Computed values

compound; symmetry; method; V/N [Å3/atom]
Ag2 Ru1 Sc8; C2/m; r2SCAN; 21.6